Calculated properties

Formula & Symmetry & Method & Average volume per atom [A^3/atom] \\
\hline
Fr$_{2}$AgBiBr$_{5}$Cl & I4mm & r²SCAN+D3(BJ)-ATM & 35.4 \\